Simulation summary

Calculations on the Sb(Se) defect (site 1 of 4) in hexagonal ordered In0.75Ga0.25Se (P-6m2) (1 in 24) with vdW-DF2 (remark: doubtful) yield a total spin magnetic moment of the cell of 0.100 μB and a maximum spin magnetic moment on a single atom of 0.018 μB.

Calculations on the W(Ni) defect in cubic dinickel orthosilicate (Fd-3m) (25% W) with r2SCAN+rVV10 yield a total spin magnetic moment of the cell of 8 μB.

With HSE06, we obtain for the Pd(Ga) defect in hexagonal gallium monophosphide (1 in 18) (remark: doubtful) a total spin magnetic moment of the cell of 0.250 μB and a maximum spin magnetic moment on a single atom of 0.067 μB.

With PBEsol, we obtain for the Sn(Sb) defect (6-fold site) in a sheet of ordered BiSbS1.5Se1.5 (1 in 12) a total spin magnetic moment of the cell of 1 μB and a maximum spin magnetic moment on a single atom of 0.180 μB.

Calculations on the neutral Li(i) defect in monoclinic Ba2SrB2O6 (C2/m) (33-atom cell) with r2SCAN+D4 yield a total spin magnetic moment of the cell of 1 μB and a maximum spin magnetic moment on a single atom of 0.065 μB.

Calculations on a neutral Te interstitial in WMo2VTe8 (P3m1) (36-atom cell) with GAM (remark: doubtful: the moment doesn't fit the electron count, so bands are partly filled on this k-mesh) yield a total spin magnetic moment of the cell of 2.821 μB and a maximum spin magnetic moment on a single atom of 1.082 μB.

Calculations on the Zr(Ta) defect in orthorhombic ditantalum pentoxide (Pmmn) (12.5% Zr) with PBEsol (remark: doubtful: the moment doesn't fit the electron count, so bands are partly filled on this k-mesh) yield a total spin magnetic moment of the cell of 0.728 μB and a maximum spin magnetic moment on a single atom of 0.135 μB.

With r2SCAN, we obtain for the Cl(Se) defect (site 1 of 3) in wurtzite-stannite MgCu2SiSe4 (1 in 16) a total spin magnetic moment of the cell of 1 μB and a maximum spin magnetic moment on a single atom of 0.282 μB.

Calculations on the N(O) defect (site 1 of 4) in monoclinic CdZn6O7 (C2) (14.3% N) with PBEsol (remark: doubtful: the moment doesn't fit the electron count, so bands are partly filled on this k-mesh) yield a total spin magnetic moment of the cell of 0.877 μB and a maximum spin magnetic moment on a single atom of 0.328 μB.

With PBEsol, we obtain for Sr3V2AsO7 (Cm) (far pair) (remark: doubtful: the moment doesn't fit the electron count, so bands are partly filled on this k-mesh) a total spin magnetic moment of the cell of 1.5 μB and a maximum spin magnetic moment on a single atom of 0.365 μB.

With r2SCAN, we obtain for the Zn(Pd) defect (site 3 of 4) in tetragonal Cr2MnPd9 (P4/mmm) (1 in 36) (remark: doubtful) a total spin magnetic moment of the cell of 44.82 μB.

Calculations on the neutral V(Al) defect (site 1 of 3) in trigonal ordered In0.25Al0.75P0.25As0.75 (P3m1) (32-atom cell) with r2SCAN (remark: doubtful: the moment doesn't fit the electron count, so bands are partly filled on this k-mesh) yield a total spin magnetic moment of the cell of 1.556 μB and a maximum spin magnetic moment on a single atom of 0.269 μB.

Calculations on the neutral V(Ac) defect in trigonal LiAcSbH (P3m1) (32-atom cell) with r2SCAN (remark: doubtful) yield a total spin magnetic moment of the cell of 0.101 μB and a maximum spin magnetic moment on a single atom of 0.035 μB.

Calculations on the neutral Be(i) defect in trigonal SrBeSbH (P3m1) (72-atom cell) with mTASK (remark: doubtful) yield a total spin magnetic moment of the cell of 1.958 μB.

With r2SCAN, we obtain for the Si(Ga) defect (site 3 of 3) in rhombohedral ordered Ga0.875Al0.125As (R3) (1 in 14) a total spin magnetic moment of the cell of 0.926 μB and a maximum spin magnetic moment on a single atom of 0.097 μB.

Calculations on the P(Se) defect in tetragonal ordered CdS0.5Se0.5 (P-4m2) (1 in 8) with r2SCAN (remark: doubtful) yield a total spin magnetic moment of the cell of 0.333 μB and a maximum spin magnetic moment on a single atom of 0.125 μB.

With r2SCAN, we obtain for the neutral V(F) defect (site 3 of 6) in triclinic NaCuZr2F11 (P-1) (30-atom cell) (remark: doubtful) a total spin magnetic moment of the cell of 0.160 μB and a maximum spin magnetic moment on a single atom of 0.510 μB.

With mBJ, we obtain for As substituting for Se in Zn2OSe (I-42d) (1 in 8) a total spin magnetic moment of the cell of 1 μB and a maximum spin magnetic moment on a single atom of 0.338 μB.

With r2SCAN+rVV10, we obtain for the Sb(Pb) defect in triclinic Pb2Ti3O8 (P-1) (1 in 4) a total spin magnetic moment of the cell of 1 μB and a maximum spin magnetic moment on a single atom of 0.314 μB.

Calculations on the Co(Fe) defect (site 2 of 2) in orthorhombic iron disilicide (Cmce) (1 in 8) with r2SCAN yield a total spin magnetic moment of the cell of 1 μB and a maximum spin magnetic moment on a single atom of 0.390 μB.

Calculations on the Ru(Ir) defect in rhombohedral RbIrTe2 (R-3m) (1 in 7) with PBEsol+SOC (remark: doubtful) yield a total spin magnetic moment of the cell of 0.106 μB and a maximum spin magnetic moment on a single atom of 0.013 μB.

Calculations on Li substituting for Zn (site 4 of 5) in Mg3Zn5S5Se3 (Pm) (1 in 10) with PBEsol (remark: doubtful) yield a total spin magnetic moment of the cell of 0.090 μB and a maximum spin magnetic moment on a single atom of 0.018 μB.

Calculations on the Cd(In) defect in tetragonal Cr2InSe4 (I41/amd) (1 in 4) with HSE06 yield a total spin magnetic moment of the cell of 26.73 μB and a maximum spin magnetic moment on a single atom of 3.402 μB.

With PBEsol, we obtain for the In(Si) defect in monoclinic Na4MgSi2Se6 (C2) (1 in 4) a total spin magnetic moment of the cell of 0.999 μB and a maximum spin magnetic moment on a single atom of 0.105 μB.

Calculations on the S(O) defect (site 4 of 4) in tetragonal Sr4Cr3O10 (I4/mmm) (5% S) with HSE06 (remark: not the ground state) yield a total spin magnetic moment of the cell of 12 μB and a maximum spin magnetic moment on a single atom of 1.939 μB.

Calculations on the neutral V(B) defect in rhombohedral InAl2BP4 (R3m) (32-atom cell) with r2SCAN yield a total spin magnetic moment of the cell of 1.097 μB and a maximum spin magnetic moment on a single atom of 0.180 μB.

With BLYP+U, we obtain for Cl substituting for O (6-fold site) in Na4NpO5 (I4/m) (1 in 20) a total spin magnetic moment of the cell of 5.001 μB and a maximum spin magnetic moment on a single atom of 1.840 μB.

With PBEsol+SOC, we obtain for Mn substituting for V in Sc2VAlO6 (R3) (1 in 4) a total spin magnetic moment of the cell of 9.996 μB, a maximum spin magnetic moment on a single atom of 4.168 μB and a max. abs. orbital moment on a single atom of 0.065 μB.

Calculations on Ga substituting for In in Ca2OsInO6 (P21/c) (1 in 4) with r2SCAN (remark: not the ground state) yield a total spin magnetic moment of the cell of 12 μB and a maximum spin magnetic moment on a single atom of 1.612 μB.

With r2SCAN+D3(BJ)-ATM, we obtain for the Bi(Si) defect in zircon (ZrSiO4) (1 in 8) a total spin magnetic moment of the cell of 1 μB and a maximum spin magnetic moment on a single atom of 0.173 μB.

Calculations on Sn substituting for Sb in Al5As3Sb2 (Cm) (1 in 6) with LDA (remark: doubtful: the moment doesn't fit the electron count, so bands are partly filled on this k-mesh) yield a total spin magnetic moment of the cell of 0.510 μB and a maximum spin magnetic moment on a single atom of 0.107 μB.

Calculations on the Sc(Ca) defect in hexagonal Na3Ca3AlSb4 (P63mc) (1 in 12) with PBEsol (remark: doubtful) yield a total spin magnetic moment of the cell of 0.500 μB and a maximum spin magnetic moment on a single atom of 0.197 μB.